Simulation summary

[transition-state theory on r²SCAN+rVV10] TiN (100), bare, reaction RuCp2 → C10H9Ru* + H* (by C-H scission, with the H going to the surface's N; RuCp2 = bis(cyclopentadienyl)ruthenium) at a full inhibitor layer of trimethoxy(propyl)silane (bound by Si(nPr)(OMe)3 → SiC5H13O2* + CH3O*; 1.7 per nm²), less one molecule per cell,, 1.78 nm² cell, gas at 10 Pa (remark: not checked against measurements; the product can fall back, so it assumes a further step that takes 1 s; with estimated vibrations): log10 of the site-normalised net rate (s⁻¹) at 150 °C, parallel reactions not considered = -10.0, log10 of the site-normalised net rate (s⁻¹) at 250 °C, parallel reactions not considered = -10.4, log10 of the site-normalised net rate (s⁻¹) at 350 °C, parallel reactions not considered = -10.7
[RPBE//r²SCAN+rVV10] low-cristobalite SiO2(101) with 4.9 single silanol groups per square nanometre, reaction O-AlMe(OiPr)* + O → O-AlMe(OCMe2)* + OH (hydrogen abstraction by a radical; following O-H* + AlMe2(OiPr) → O-AlMe(OiPr)* + CH4; the grafted Al is bonded to one O and one OH of the surface), 1.63 nm² cell (remark: not checked against measurements): energy of reaction between isolated reactants and isolated products = -0.53 eV
[r²SCAN-D4/SMD//B3LYP-D4] the aqueous cleavage of the Si-O bond of Si(CH3)(OH)2-OH (a cluster model of a low-k organosilicate) by HF, 3 further explicit waters, etchant at 1 mol/L, associative path (remark: this method missed its lab check): Gibbs energy of activation at 25 °C taken as the largest increase from the reactants or any preceding minimum = 66.8 kJ/mol, log₁₀(k_TST/s⁻¹) per bond (25 °C, [etchant] = 1 M) = 1.1
[rev-vdW-DF2] ring opening of adsorbed cyclo[CCHCHCHCH] to adsorbed CHCHCHCCH on the mixed Hf/N-terminated HfN(100) surface (remark: this method missed its lab check; the program warned about an electronic state): activation energy from the adsorbed reactant = 1.93 eV
[optB88-vdW//rev-vdW-DF2] reaction H2* → 2 H* on Al/Ni-terminated NiAl(110) precovered with 7.5 Cl per nm², 0.94 nm² cell (remark: not checked against measurements): reaction energy for separately adsorbed reactants and products = -0.49 eV
[r²SCAN+rVV10] ferroelectric Pca2_1 Hf0.5Zr0.5O2(001) film sandwiched between Mo(110) electrodes under short-circuit conditions, 8 cation planes thick, ordered alloy, bcc Mo strained to fit the film, abrupt single-domain model, polarization counted from cubic fluorite, with 1/6 O added for each outermost cation at its top interface, polarized toward the top interface, at the interface that the polarization points toward (remark: not checked against measurements): area-normalised count of contacts from film oxygen to electrode molybdenum = 13.9 per nm², smallest interatomic separation between film-side O and electrode-side Mo = 2.10 Å, mean contact distance between the film's oxygen and the electrode's molybdenum atoms = 2.18 Å, area-normalised count of contacts from film zirconium to electrode molybdenum = 13.9 per nm², smallest interatomic separation between film-side Zr and electrode-side Mo = 2.85 Å, mean contact distance between the film's zirconium and the electrode's molybdenum atoms = 3.25 Å
[r²SCAN+rVV10] clean, distorted cubic TaN(100) surface, surface Ta atom (bonded to 5 N, and to Si of the adsorbate; 0.6 Å below the adsorbate-free surface's top heavy atom) beside reacted SiMe3Cl (split into C3H9Si (on Ta) and Cl (on Ta)), coverage 0.65 per nm² (remark: the thin slab distorts; the surface is metastable, as it has a lower form; other products may be lower): shortest Ta–N bond length = 2.15 Å, max. Ta-N bond distance = 2.32 Å, substrate–adsorbate bond distance d(Ta–Si) = 2.64 Å
[r²SCAN on HSE06 geometries] Si2N2O (Cmc21), N on O's site next to a vacancy of O, charge 0, spin 1/2, about Cs symmetry, nucleus: N with 3 Si at 1.72 to 1.75 Å, 2.62 Å from the atom with the most spin, mean of 2 alike: e²Qq/h (¹⁴N) = -1.77 MHz, N↑ − N↓ in the atom's Voronoi cell = 0.065 electrons
[PBEsol + Boltzmann transport] alpha-Rh2As (remark: the same calculation in r2SCAN missed its lab check): electron mean free path λ at 295 K, from the ρλ product and the phonon-limited resistivity = 23.6 nm, electronic mean free path at 295 K, weighted by contribution to the current = 24.0 nm
[r²SCAN+rVV10//rev-vdW-DF2] decomposition of surface-bound CH3C(CH)CH3 to surface-bound CH3C(C)CH3 and hydrogen adatom on W(110) (remark: the same calculation in rev-vdW-DF2 missed its lab check): activation energy from the adsorbed reactant = 0.36 eV
[DFT-r2SCAN] amorphous In-Ga-Zn oxide (In:Ga:Zn = 1:1:4), O atom (bonded to 1 Ga and 2 Zn; 3.25 Å from the defect) at an O vacancy (charge 0; the missing O was bonded to 1 In and 3 Zn; nearest metals Zn at 1.5 Å, Zn at 1.7 Å, In at 1.9 Å, Zn at 2.5 Å and Zn at 3.6 Å) (remark: such values missed their lab check; a learned potential made the glass): ¹⁷O QCC (C_Q) = 4.89 MHz, EFG asymmetry parameter η = 0.35
[r²SCAN+rVV10] cluster of 5 Ir atoms on Mo(110), lowest heaped or upright form: shortest Ir-Ir distance in the cluster = 2.53 Å, shortest interatomic distance to Mo in the surface = 2.42 Å, Bader net charge on the supported cluster (positive = electron-deficient) = -2.69 e, Σm_Hirshfeld over the cluster atoms (spin only) = 0.0 μB, E_adh, frozen free-cluster reference (positive = bound) = 19.25 eV